DFT results

With r2SCAN, we obtain for Cs2GeClBr5 [I4mm] a lattice parameter a of 7.589 Å and a unit-cell parameter c of 10.82 Å.
With rev-vdW-DF2, we obtain for W2Mo2S2Te5Se [Cm] a volume per atom of 23 A^3/atom.
Calculations on Pd18Tl2In25 [Cm] (middle pair) with HSE06 (remark: doubtful: it includes the strain energy of another functional's geometry) yield an E_int of the pair (< 0 for attraction) of 0.110 eV.
Calculations on the Mg3Au4Zn(1 1 0) surface [P4/mmm] (4.6 Å film) with vdW-DF2 yield an electron work function of 4.4 eV.
With PET-OMAD-S (machine-learned potential), we obtain for Li4Sc3InTe8 [C2/m] a ΔHf of -1.0 eV per atom.
Calculations on a Co_Ru center in Ba3Ru2NiO9 [P-3m1] (1 in 4) with PBEsol (remark: not the ground state; doubtful: the moment doesn't fit the electron count, so bands are partly filled on this k-mesh) yield a density of states N(E) averaged over approximately EF ± 0.4 eV of 0.485 states/eV per atom, a spin polarization near the Fermi level of -2.74 %, a M_tot per cell of 6.722 μB and a largest atomic spin magnetic moment of 2.606 μB.
Calculations on Nb2CSe2 [R-3m] with r²SCAN+D3(BJ) yield a lattice parameter a of 3.320 Å, a unit-cell parameter c of 27.23 Å, a calculated density of 6.819 g/cc, a mean nearest-neighbour distance of 2.391 Å and an average layer-to-layer distance of 9.075 Å.
Calculations on a sheet of Sn2Pt2SSe7 [Cm] (2 layers) with TASK yield a conduction-band effective mass of 0.66 m0.
Calculations on the (110) surface of Hf2CuGa [Fm-3m] (4.6 Å film) with HSE06 yield a calculated electronic band gap of 0.0 eV.
With r²SCAN+SOC, we obtain for a W_Ti center in cubic TiAl3 (6.25% W) a density of states N(E) averaged over approximately EF ± 0.4 eV of 0.516 states/eV per atom.
Calculations on the Cd3ZnSe3Te(0 1 0) surface [Cm] (8.6 Å film) with r2SCAN yield an ionization potential of 5.9 eV.
With HSE06, we obtain for the (11-20) surface of RbKCd2As2 [P-3m1] (11.3 Å film) an E_vac − E_CBM of 3.1 eV.